[vdW-DF3-opt1] AgPd2Sc in P4/mmm, No. 123: density of states within about 0.4 eV of the Fermi level = 0.564 states/eV per atom
[AM05] HfTiAsP in P63mc, neutral As vacancy, 32-atom cell: density of states within about 0.4 eV of the Fermi level = 0.437 states/eV per atom
[HISS] α-AgMgSb, Ge_Sb center, 1/8 substitution: density of states within about 0.4 eV of the Fermi level = 0.166 states/eV per atom
[r2SCAN+SOC] Se3TeTiZr in Pm, No. 6, neutral Va_Se center (site 3 of 6), 24-site supercell: density of states within about 0.4 eV of the Fermi level = 0.521 states/eV per atom
[OFR2] Si5Sn in Cmc2_1, No. 36, neutral Va_Si center (site 3 of 5), 36-site supercell (remark: doubtful: a label or description may not fit the structure that was computed): density of states within about 0.4 eV of the Fermi level = 0.198 states/eV per atom
[r²SCAN] W in Pm-3n, No. 223: density of states within about 0.4 eV of the Fermi level = 0.368 states/eV per atom
[HSE12s] CoRu2Sc3 in C2/m, No. 12, Mo_Ru center, 1/8 substitution: density of states within about 0.4 eV of the Fermi level = 0.448 states/eV per atom
[PBEsol] AgCa2Cu3P4 in P-4m2, No. 115, Sb_P center (site 3 of 3), with 12.5% antimony: density of states within about 0.4 eV of the Fermi level = 0.339 states/eV per atom
[LDA] Ta3AsP2 in P-6m2, S substituting for P, 1 in 8: density of states within about 0.4 eV of the Fermi level = 0.199 states/eV per atom
[LDA] OSn2Ti6 in Fm-3m, No. 225, neutral Ti_i center, 36-site supercell: density of states within about 0.4 eV of the Fermi level = 1.039 states/eV per atom
[TM] Nb2MoCN2 in P3m1, neutral N-on-C antisite, 24-atom cell: density of states within about 0.4 eV of the Fermi level = 0.163 states/eV per atom
[HSE06] Si2Ta in P3_212, No. 153, Li_Ta center, 1/9 substitution: density of states within about 0.4 eV of the Fermi level = 0.220 states/eV per atom
[optB88-vdW] GeHf3Ru4 in Pmmm, No. 47, As_Ge center, 1/4 substitution: density of states within about 0.4 eV of the Fermi level = 0.332 states/eV per atom
[r²SCAN] rock salt PSc, Te_P center, 1/27 substitution: density of states within about 0.4 eV of the Fermi level = 0.119 states/eV per atom
[HISS] RhPt3Zn4 in P4/mmm, Pd substituting for Pt (site 2 of 3), 16.7% Pd: density of states within about 0.4 eV of the Fermi level = 0.141 states/eV per atom
[HSE06] D022 NbPd3, Ca_Nb center, 1/9 substitution: density of states within about 0.4 eV of the Fermi level = 0.328 states/eV per atom
[r²SCAN] MgSc2In in C2/m: density of states within about 0.4 eV of the Fermi level = 0.782 states/eV per atom, shear modulus (Hill average) = 41.81 GPa, Young's modulus (Hill average) = 102.7 GPa, Poisson's ratio (Hill average) = 0.229, longitudinal speed of sound in a polycrystal = 5.295 km/s, transverse speed of sound in a polycrystal = 3.141 km/s
[HSE06] Ca3InNi8 in R3m, No. 160, neutral Va_Ni center (site 3 of 4), 36-site supercell: density of states within about 0.4 eV of the Fermi level = 0.502 states/eV per atom
[PBEsol] BiLa2Sb3Y2 in I4/mmm, No. 139 (remark: doubtful: the average over energy may be far from the value at the Fermi level itself, and can even change the other way): density of states within about 0.4 eV of the Fermi level = 0.193 states/eV per atom
[PBEsol] Ge2La2Pd in C2/m, No. 12, neutral Ge_Pd center, 30-site supercell: density of states within about 0.4 eV of the Fermi level = 0.628 states/eV per atom
[r²SCAN] VTe2 in P-3m1, Ti substituting for V, 1 in 9: density of states within about 0.4 eV of the Fermi level = 0.606 states/eV per atom, spin polarisation near the Fermi level = 62.60 %, net spin moment of the cell = 11.14 μB, largest spin moment on one atom = 1.706 μB
[HSE06] RuIr3 in Pm-3m: density of states within about 0.4 eV of the Fermi level = 0.650 states/eV per atom
[MS-PBEl] MgPt2Sc3 in Pmc2_1, No. 26, neutral Pt_Mg center, 24-site supercell: density of states within about 0.4 eV of the Fermi level = 0.756 states/eV per atom
[SOGGA] Pt3Si2Sr in P6/mmm, No. 191: density of states within about 0.4 eV of the Fermi level = 0.502 states/eV per atom